DFT results

Hf₂Co₆B (Fm3̄m), +1.5% isotropic strain within the (001) plane by WC => E_strained − E_unstrained 4.777 meV/atom, ⟨σ_∥⟩ (tension positive) 4.673 GPa
RbIBr₂ (R3̄m), +2.4% [0001] uniaxial strain by MS1 => E_strained − E_unstrained 0.872 meV/atom, stress along the uniaxial loading direction (positive for tension) 0.201 GPa
C₃H₃N₇O₃ (P1̄), +1.6% isotropic strain within the (100) plane by rVV10 => E_strained − E_unstrained 0.462 meV/atom, ⟨σ_∥⟩ (tension positive) 0.400 GPa
ZrFeCo₄ (F4̄3m), -3.6% (001) biaxial strain, out-of-plane dimension fixed by CHGNet 0.3.0 (machine-learned potential) => E_strained − E_unstrained 36.47 meV/atom, ⟨σ_∥⟩ (tension positive) -14.41 GPa
ordered In₀.₇₅Ga₀.₂₅P₀.₂₅As₀.₇₅ (Cm), +2% isotropic strain within the (001) plane by r2SCAN => E_strained − E_unstrained 6.911 meV/atom, ⟨σ_∥⟩ (tension positive) 2.077 GPa
MgTiFe4 (F-43m), +1% uniaxial strain along [111], other dimensions held by PBEsol (remark: doubtful) => E_strained − E_unstrained 1.042 meV/atom, stress along the uniaxial loading direction (positive for tension) 2.943 GPa
Ti3Ga (I4/mmm), +1% biaxial strain in the (001) plane by PET-OMat-S (machine-learned potential) => E_strained − E_unstrained 1.697 meV/atom, ⟨σ_∥⟩ (tension positive) 1.615 GPa
Te₂PtS₆ (C2/m), +0.75% [010] uniaxial strain by optPBE-vdW => E_strained − E_unstrained 0.380 meV/atom, stress along the uniaxial loading direction (positive for tension) 0.684 GPa
WAu₅ (P6̄2m), -1.2% isotropic strain within the (0001) plane by PET-OMAD-S (machine-learned potential) => E_strained − E_unstrained 4.566 meV/atom, ⟨σ_∥⟩ (tension positive) -3.899 GPa
LiBa₄Bi₃O₁₂ (Im3̄m), -1% [111] uniaxial strain by MACE-MPA-0 (machine-learned potential) => E_strained − E_unstrained 0.619 meV/atom, stress along the uniaxial loading direction (positive for tension) -1.249 GPa
SrCu2O3 (Pmmn), +0.8% biaxial strain in the (010) plane by PET-MAD-S 1.6 (machine-learned potential) => E_strained − E_unstrained 0.857 meV/atom, ⟨σ_∥⟩ (tension positive) 1.302 GPa
ordered Hg₀.₅Cd₀.₅S₀.₅Te₀.₅ (R3m), +2% (0001) biaxial strain, out-of-plane dimension fixed by SG4 => E_strained − E_unstrained 6.788 meV/atom, ⟨σ_∥⟩ (tension positive) 1.879 GPa
Ga4NP3 (P3m1), +2% uniaxial strain along [1-100], other dimensions held by LDA => E_strained − E_unstrained 3.426 meV/atom, stress along the uniaxial loading direction (positive for tension) 3.164 GPa
In₄Ga₂P₅As (P3m1), +4.5% [11̄00] uniaxial strain by GFN1-xTB (tight binding) => E_strained − E_unstrained 11.41 meV/atom, stress along the uniaxial loading direction (positive for tension) 3.302 GPa
BaZn₂Bi₂ (I4/mmm), +1% [110] uniaxial strain by MACE-MPA-0 (machine-learned potential) => E_strained − E_unstrained 0.169 meV/atom, stress along the uniaxial loading direction (positive for tension) 0.181 GPa
rhombohedral LaCoO₃, +1% (0001) biaxial strain, out-of-plane dimension fixed by r2SCAN => E_strained − E_unstrained 2.897 meV/atom, ⟨σ_∥⟩ (tension positive) 4.543 GPa
Pt₄Ag₃Sn (I4/mmm), +2.4% isotropic strain within the (110) plane by SG4 => E_strained − E_unstrained 15.22 meV/atom, ⟨σ_∥⟩ (tension positive) 6.210 GPa
Ag₆Cu (C2/m), applied [100]–[010] shear of +1.8% by PET-MAD-S 1.6 (machine-learned potential) => E_strained − E_unstrained 0.775 meV/atom, τ 0.830 GPa
In₃Ga₄P₆As (R3m), +1% isotropic strain within the (0001) plane by PET-OMAD-S (machine-learned potential) => E_strained − E_unstrained 1.947 meV/atom, ⟨σ_∥⟩ (tension positive) 1.385 GPa
BeMg₂SeTe₂ (Imm2), -1.2% isotropic strain within the (010) plane by PET-OMat-S (machine-learned potential) => E_strained − E_unstrained 1.748 meV/atom, ⟨σ_∥⟩ (tension positive) -0.871 GPa
zircon GdVO₄, under uniaxial strain of +1.5% in the [110] direction, other dimensions fixed by MACE-MPA-0 (machine-learned potential) => E_strained − E_unstrained 1.366 meV/atom, stress along the uniaxial loading direction (positive for tension) 2.005 GPa
LaPdCuLi (R3m), applied [112̄0]–[11̄00] shear of +2.4% by PET-OMat-S (machine-learned potential) => E_strained − E_unstrained 0.966 meV/atom, τ 0.628 GPa
BeHg₄Te₅ (I4̄), +1.6% isotropic strain within the (001) plane by PET-OMat-S (machine-learned potential) => E_strained − E_unstrained 2.117 meV/atom, ⟨σ_∥⟩ (tension positive) 0.632 GPa
Ti₈AgPdZn₂ (I4/mmm), +1% [001] uniaxial strain by PET-MAD-S 1.6 (machine-learned potential) (remark: doubtful: it relaxed to a cell whose proportions differ from the given one's by over 8%) => E_strained − E_unstrained 0.271 meV/atom, stress along the uniaxial loading direction (positive for tension) 0.410 GPa
La₄Ni₃PtO₁₀ (P1̄), -3% isotropic strain within the (001) plane by SevenNet-l3i5 (machine-learned potential) => E_strained − E_unstrained 12.33 meV/atom, ⟨σ_∥⟩ (tension positive) -5.032 GPa
BN (F-43m), +2% biaxial strain in the (111) plane, other dimensions held by PBEsol => E_strained − E_unstrained 14.79 meV/atom, ⟨σ_∥⟩ (tension positive) 19.67 GPa
NbMo₃Se₆Te₂ (P3m1), +1.6% (0001) biaxial strain, out-of-plane dimension fixed by rev-vdW-DF2 => E_strained − E_unstrained 6.238 meV/atom, ⟨σ_∥⟩ (tension positive) 2.896 GPa
KLiZnO₂ (C2/m), +3.6% [001] uniaxial strain by r2SCAN => E_strained − E_unstrained 5.220 meV/atom, stress along the uniaxial loading direction (positive for tension) 3.748 GPa
CaCu₆As₂ (P4/mmm), applied [110]–[001] shear of +3.38% by r2SCAN (remark: doubtful: the k-mesh, or the interpolation on it, may be too coarse) => E_strained − E_unstrained 0.400 meV/atom, τ 0.445 GPa
InGa₄N₂As₃ (R3m), +2.4% [112̄0] uniaxial strain by PET-MAD-S 1.6 (machine-learned potential) => E_strained − E_unstrained 2.548 meV/atom, stress along the uniaxial loading direction (positive for tension) 1.872 GPa
ScAgSe2 (P-3m1), +2.25% biaxial strain in the (10-10) plane by PET-OMat-S (machine-learned potential) => E_strained − E_unstrained 5.082 meV/atom, ⟨σ_∥⟩ (tension positive) 1.405 GPa
Li3CeSb2 (P-3m1), +3.6% shear strain between [11-20] and [1-100] by MACE-MPA-0 (machine-learned potential) => E_strained − E_unstrained 3.062 meV/atom, τ 1.226 GPa